First-principles data

At the PBE level, the (010) surface of Ta2NbCN2 (Amm2) (13.8 Å film) shows a workfunction of 4.48 eV.